{"compound": "Ca4OCl6", "space_group": "P63mc", "method": "r²SCAN shifted to the HSE06 gap", "absorption threshold for vertical transitions at α = 1 μm⁻¹ [eV]": 6.90, "computed onset–gap separation (E_onset − E_gap) [eV]": 0.11, "absorption threshold for vertical transitions at α = 10 μm⁻¹ [eV]": 7.05, "direct contribution to the absorption coefficient at 589 nm [per μm]": 0.00, "ideal PCE at 0.5 μm absorber thickness (direct transitions only) [%]": 0.0}
{"compound": "KTaCl2F4", "space_group": "P42/mcm", "method": "r²SCAN shifted to the HSE06 gap", "absorption threshold for vertical transitions at α = 1 μm⁻¹ [eV]": 5.84, "computed onset–gap separation (E_onset − E_gap) [eV]": 0.09, "absorption threshold for vertical transitions at α = 10 μm⁻¹ [eV]": 5.87, "direct contribution to the absorption coefficient at 589 nm [per μm]": 0.00, "ideal PCE at 0.5 μm absorber thickness (direct transitions only) [%]": 0.0}
{"compound": "ordered MgSe0.5S0.5", "space_group": "P-4m2", "method": "r²SCAN shifted to the HSE06 gap", "absorption threshold for vertical transitions at α = 1 μm⁻¹ [eV]": 3.90, "computed onset–gap separation (E_onset − E_gap) [eV]": 0.07, "absorption threshold for vertical transitions at α = 10 μm⁻¹ [eV]": 5.09, "direct contribution to the absorption coefficient at 589 nm [per μm]": 0.00, "ideal PCE at 0.5 μm absorber thickness (direct transitions only) [%]": 0.1}
{"compound": "C20H16Cl2O4", "space_group": "P-1", "method": "r²SCAN+rVV10 shifted to the HSE06 gap", "absorption threshold for vertical transitions at α = 1 μm⁻¹ [eV]": 3.13, "computed onset–gap separation (E_onset − E_gap) [eV]": 0.00, "absorption threshold for vertical transitions at α = 10 μm⁻¹ [eV]": 3.45, "direct contribution to the absorption coefficient at 589 nm [per μm]": 0.00, "ideal PCE at 0.5 μm absorber thickness (direct transitions only) [%]": 3.2}
{"compound": "Rb2MgTe2", "space_group": "Ibam", "method": "r²SCAN+rVV10 shifted to the HSE06 gap", "absorption threshold for vertical transitions at α = 1 μm⁻¹ [eV]": 3.40, "computed onset–gap separation (E_onset − E_gap) [eV]": 0.29, "absorption threshold for vertical transitions at α = 10 μm⁻¹ [eV]": 4.04, "direct contribution to the absorption coefficient at 589 nm [per μm]": 0.00, "ideal PCE at 0.5 μm absorber thickness (direct transitions only) [%]": 1.6}
{"compound": "K3MnO3", "space_group": "P21/c", "method": "r²SCAN+U shifted to the HSE06 gap", "absorption threshold for vertical transitions at α = 1 μm⁻¹ [eV]": 3.23, "computed onset–gap separation (E_onset − E_gap) [eV]": 0.08, "absorption threshold for vertical transitions at α = 10 μm⁻¹ [eV]": 3.39, "direct contribution to the absorption coefficient at 589 nm [per μm]": 0.00, "ideal PCE at 0.5 μm absorber thickness (direct transitions only) [%]": 2.5}
{"compound": "C18H16N2PtS2", "space_group": "Cc", "method": "r²SCAN+rVV10 shifted to the HSE06 gap", "absorption threshold for vertical transitions at α = 1 μm⁻¹ [eV]": 2.91, "computed onset–gap separation (E_onset − E_gap) [eV]": 0.03, "absorption threshold for vertical transitions at α = 10 μm⁻¹ [eV]": 2.98, "direct contribution to the absorption coefficient at 589 nm [per μm]": 0.00, "ideal PCE at 0.5 μm absorber thickness (direct transitions only) [%]": 5.0}
{"compound": "NiGa2VO6", "space_group": "C2/c", "method": "r²SCAN+U shifted to the HSE06 gap", "absorption threshold for vertical transitions at α = 1 μm⁻¹ [eV]": 3.20, "computed onset–gap separation (E_onset − E_gap) [eV]": 0.05, "absorption threshold for vertical transitions at α = 10 μm⁻¹ [eV]": 3.92, "direct contribution to the absorption coefficient at 589 nm [per μm]": 0.00, "ideal PCE at 0.5 μm absorber thickness (direct transitions only) [%]": 2.4}
{"compound": "Li2VOF4", "space_group": "Cc", "method": "r²SCAN+U shifted to the HSE06 gap", "absorption threshold for vertical transitions at α = 1 μm⁻¹ [eV]": 3.80, "computed onset–gap separation (E_onset − E_gap) [eV]": 0.34, "absorption threshold for vertical transitions at α = 10 μm⁻¹ [eV]": 5.95, "direct contribution to the absorption coefficient at 589 nm [per μm]": 0.00, "ideal PCE at 0.5 μm absorber thickness (direct transitions only) [%]": 0.5}
{"compound": "Ba6OSe3S2", "space_group": "C2/m", "method": "r²SCAN+rVV10 shifted to the HSE06 gap", "absorption threshold for vertical transitions at α = 1 μm⁻¹ [eV]": 3.02, "computed onset–gap separation (E_onset − E_gap) [eV]": 0.25, "absorption threshold for vertical transitions at α = 10 μm⁻¹ [eV]": 3.32, "direct contribution to the absorption coefficient at 589 nm [per μm]": 0.00, "ideal PCE at 0.5 μm absorber thickness (direct transitions only) [%]": 4.2}
{"compound": "YbClF", "space_group": "P4/nmm", "method": "r²SCAN shifted to the HSE06 gap", "absorption threshold for vertical transitions at α = 1 μm⁻¹ [eV]": 3.30, "computed onset–gap separation (E_onset − E_gap) [eV]": 0.07, "absorption threshold for vertical transitions at α = 10 μm⁻¹ [eV]": 4.61, "direct contribution to the absorption coefficient at 589 nm [per μm]": 0.00, "ideal PCE at 0.5 μm absorber thickness (direct transitions only) [%]": 2.2}
{"compound": "SrGa2Ge2O8", "space_group": "P21/c", "method": "r²SCAN shifted to the HSE06 gap", "absorption threshold for vertical transitions at α = 1 μm⁻¹ [eV]": 5.50, "computed onset–gap separation (E_onset − E_gap) [eV]": 0.35, "absorption threshold for vertical transitions at α = 10 μm⁻¹ [eV]": 6.05, "direct contribution to the absorption coefficient at 589 nm [per μm]": 0.00, "ideal PCE at 0.5 μm absorber thickness (direct transitions only) [%]": 0.0}
{"compound": "KCaBr2Cl", "space_group": "Cmcm", "method": "r²SCAN+rVV10 shifted to the HSE06 gap", "absorption threshold for vertical transitions at α = 1 μm⁻¹ [eV]": 6.29, "computed onset–gap separation (E_onset − E_gap) [eV]": 0.33, "absorption threshold for vertical transitions at α = 10 μm⁻¹ [eV]": 6.64, "direct contribution to the absorption coefficient at 589 nm [per μm]": 0.00, "ideal PCE at 0.5 μm absorber thickness (direct transitions only) [%]": 0.0}
{"compound": "NaMn6(P3O10)(P2O7)2", "space_group": "P21/m", "method": "r²SCAN+U shifted to the HSE06 gap", "absorption threshold for vertical transitions at α = 1 μm⁻¹ [eV]": 6.18, "computed onset–gap separation (E_onset − E_gap) [eV]": 1.17, "absorption threshold for vertical transitions at α = 10 μm⁻¹ [eV]": 7.61, "direct contribution to the absorption coefficient at 589 nm [per μm]": 0.00, "ideal PCE at 0.5 μm absorber thickness (direct transitions only) [%]": 0.0}
{"compound": "LiNbO3", "space_group": "R3m", "method": "r²SCAN shifted to the HSE06 gap", "absorption threshold for vertical transitions at α = 1 μm⁻¹ [eV]": 5.24, "computed onset–gap separation (E_onset − E_gap) [eV]": 1.02, "absorption threshold for vertical transitions at α = 10 μm⁻¹ [eV]": 5.29, "direct contribution to the absorption coefficient at 589 nm [per μm]": 0.00, "ideal PCE at 0.5 μm absorber thickness (direct transitions only) [%]": 0.0}
{"compound": "BiCd2PaO6", "space_group": "R3", "method": "r²SCAN shifted to the HSE06 gap", "absorption threshold for vertical transitions at α = 1 μm⁻¹ [eV]": 4.09, "computed onset–gap separation (E_onset − E_gap) [eV]": 0.44, "absorption threshold for vertical transitions at α = 10 μm⁻¹ [eV]": 4.41, "direct contribution to the absorption coefficient at 589 nm [per μm]": 0.00, "ideal PCE at 0.5 μm absorber thickness (direct transitions only) [%]": 0.0}